| compound | space group | case | theory | ¹¹⁵In nuclear quadrupole coupling constant [MHz] | integrated spin magnetization in the atom's Voronoi volume [electrons] |
|---|---|---|---|---|---|
| bixbyite In2O3 | Ia-3 | Mg on In's site next to N on O's site, charge +2, spin 1, on the In site with 6 O at a mean 2.19 Å, about C1 symmetry, nucleus: In with 5 O at 2.07 to 2.19 Å, 3.07 Å from the atom with the most spin | r2SCAN on HSE06 geometries | -112 | 0.001 |